AgLaSrTe₃ (space group #63) by r2SCAN+rVV10 => band centre from the valence band top (filled shells, Te 5s) -10.50 eV, electrons per atom (filled shells, Te 5p) 4.9, band centre from the valence band top (filled shells, Te 5p) -1.98 eV
Cl₁₂Hg₂KNp₃ (space group #12) by r2SCAN+U => band centre from the valence band top (filled shells, Np 5f) -1.90 eV, electrons per atom (filled shells, Cl 3p) 5.3, band centre from the valence band top (filled shells, Cl 3p) -3.18 eV
InMnTe₃Ti (space group #11) by r2SCAN+rVV10 => band centre from the valence band top (filled shells, Ti 3d) -1.81 eV, electrons per atom (filled shells, Te 5s) 1.8, band centre from the valence band top (filled shells, Te 5s) -11.38 eV, electrons per atom (filled shells, Te 5p) 4.6, band centre from the valence band top (filled shells, Te 5p) -2.95 eV
KGdMgSe3 (space group Cmcm) by r2SCAN+rVV10 => band centre from the valence band top (filled shells, Se 4p) -1.50 eV
Pb3Te2I2 (space group C2/m) by r2SCAN+rVV10 => band centre from the valence band top (filled shells, Te 5p) -1.78 eV, electrons per atom (filled shells, I 5p) 5.3, band centre from the valence band top (filled shells, I 5p) -2.38 eV
KTl2SrBr5 (space group Cmc21) by r2SCAN+rVV10 => band centre from the valence band top (filled shells, Br 4p) -1.51 eV
Br₂IIn (space group #2) by r2SCAN+rVV10 => band centre from the valence band top (filled shells, Br 4p) -1.89 eV
Al₂S₂Se₂Zn (space group #5) by DFT (r2SCAN) => band centre from the valence band top (filled shells, S 3p) -2.58 eV
CaGd₂Te₄ (space group #10) by r2SCAN+rVV10 => band centre from the valence band top (filled shells, Te 5p) -1.92 eV
PbRb₂S₂Se (space group #2) by r2SCAN+rVV10 => band centre from the valence band top (filled shells, Se 4p) -0.72 eV, electrons per atom (filled shells, S 3p) 4.8, band centre from the valence band top (filled shells, S 3p) -1.26 eV
Ba₂Cu₂Se₅Th (space group #12) by r2SCAN+rVV10 => band centre from the valence band top (filled shells, Th 5f) -1.83 eV, electrons per atom (filled shells, Se 4p) 5.0, band centre from the valence band top (filled shells, Se 4p) -2.79 eV
Cl₆Cs₂KSm (space group #225) by r2SCAN+rVV10 => band centre from the valence band top (filled shells, Cl 3p) -0.79 eV